First-principles data

Ca2Cu3AlGe4 (P-4m2, #115)
functional: DFT-LDA
near-Fermi-level density of states (DOS, window half-width ≈ 0.2 eV): 0.270 states/eV per atom